Simulation summary

## InAsO<sub>3</sub> (space group No. 62)
r2SCAN results
magnetic moment: 0.00 μB per atom

## La<sub>3</sub>Sn<sub>4</sub> (001) (space group No. 63)
PBEsol results
surface energy σ: 0.78 J m⁻²

## Ba<sub>8</sub>In<sub>8</sub>O<sub>19</sub> (space group No. 8)
r2SCAN results
magnetic moment: 0.00 μB per atom

## Cr<sub>3</sub>Pd<sub>13</sub> (102) (space group No. 139)
r2SCAN results
remark: on (102), next to Cr and Pd
dissociative chemisorption energy of H<sub>2</sub>S with fragments on neighbouring sites at the r²SCAN level: -1.92 eV

## CdZn<sub>4</sub>Te<sub>4</sub>S (010) (space group No. 44)
r2SCAN results
surface energy σ: 0.29 J m⁻²

## ZrVGe (space group No. 139)
PBEsol results
magnetic moment: 0.00 μB per atom

## Li<sub>2</sub>V<sub>2</sub>Si<sub>5</sub>O<sub>13</sub> (space group No. 2)
HSE06 results
computed band gap E<sub>g</sub>: 3.53 eV

## ordered Hf<sub>0.5</sub>Ti<sub>0.5</sub>O<sub>2</sub> (space group No. 18)
HSE06 results
computed direct gap E<sub>g</sub>^dir: 4.38 eV
computed band gap with SOC: 4.38 eV
volumetric mass density: 7.19 g cm⁻³
energy relative to competing phases: 56 meV per atom
experiment: Hf0.5Ti0.5O2 (Pbcn): density 7.21 g/cm³; Hf0.5Ti0.5O2 (orthorhombic, Pbcn): optical gap 3.42 eV (film, as deposited, indirect allowed transition, XPS Hf:Ti 0.48:0.52, optical absorption)